{"formula": "h-BN", "case": "pair made of a Be-on-B substitution and a Be-on-B substitution, at the measured lattice, charge +1, spin 3/2, about C1 symmetry, nucleus: N with 1 B at 1.43 Å and 2 Be at 1.58 to 1.62 Å, with the most spin", "xc": "PBEsol on HSE06 geometries", "¹⁴N isotropic hyperfine coupling constant [MHz]": 4.96, "¹⁴N dipolar HFCC A_dip (A∥ = A_iso + 2A_dip) [MHz]": 8.97, "¹⁴N quadrupole coupling constant e²qQ/h [MHz]": 4.44, "Voronoi atomic spin population ρ [electrons]": 0.634}